Computed values

TiMoN2 [P-6m2] by optB88-vdW => atomic volume 11.5 Å3/atom
TiW₃NbN₅ [P3m1, trigonal] by DFT (PBE) => E_form -0.62 eV atom⁻¹